binary-encounter-Bethe (BEB) theory on Hartree-Fock orbitals with an ωB97M-V threshold predicts that gaseous VI2 (name: vanadium diiodide) (remark: not checked against measurements; its ionization threshold is unsure; Hartree-Fock's electronic state may differ from DFT's) has a peak value of the total electron ionisation cross-section Q_ion of 15.1 Å² and an incident electron energy at maximum ionization cross section of 52 eV.
binary-encounter-Bethe (BEB) theory on Hartree-Fock orbitals with an ωB97M-V threshold gives gaseous MoCl4(NMe2) (name: tetrachloro(dimethylamido)molybdenum) (remark: not checked against measurements; Hartree-Fock's electronic state may differ from DFT's) a peak value of the total electron ionisation cross-section Q_ion of 23.6 Å² and an incident electron energy at maximum ionization cross section of 74 eV.
binary-encounter-Bethe (BEB) theory on Hartree-Fock orbitals with an ωB97M-V threshold gives gaseous InMe(acac) (name: (acetylacetonato)(methyl)indium) (remark: not checked against measurements) a peak value of the total electron ionisation cross-section Q_ion of 20.6 Å² and an incident electron energy at maximum ionization cross section of 80 eV.
binary-encounter-Bethe (BEB) theory on Hartree-Fock orbitals with an ωB97M-V threshold gives gaseous AlMe(NCO) (name: (isocyanato)(methyl)aluminium) (remark: not checked against measurements) a peak value of the total electron ionisation cross-section Q_ion of 10.0 Å² and an incident electron energy at maximum ionization cross section of 75 eV.
binary-encounter-Bethe (BEB) theory on Hartree-Fock orbitals with an ωB97M-V threshold predicts that gaseous CCl3I (name: trichloroiodomethane) (remark: not checked against measurements) has a peak value of the total electron ionisation cross-section Q_ion of 15.7 Å² and an incident electron energy at maximum ionization cross section of 66 eV.
binary-encounter-Bethe (BEB) theory on Hartree-Fock orbitals with an ωB97M-V threshold predicts that gaseous ZrF4(PMe3) (name: tetrafluoro(trimethylphosphine)zirconium) (remark: not checked against measurements; Hartree-Fock's electronic state may differ from DFT's) has a peak value of the total electron ionisation cross-section Q_ion of 17.7 Å² and an incident electron energy at maximum ionization cross section of 93 eV.
binary-encounter-Bethe (BEB) theory on Hartree-Fock orbitals with an ωB97M-V threshold predicts that gaseous AlH2(NHMe) (name: dihydrido(methylamido)aluminium) (remark: not checked against measurements) has a peak value of the total electron ionisation cross-section Q_ion of 9.06 Å² and an incident electron energy at maximum ionization cross section of 68 eV.
binary-encounter-Bethe (BEB) theory on Hartree-Fock orbitals with an ωB97M-V threshold gives gaseous P4 (name: tetraphosphorus) (remark: not checked against measurements) a peak value of the total electron ionisation cross-section Q_ion of 14.5 Å² and an incident electron energy at maximum ionization cross section of 55 eV.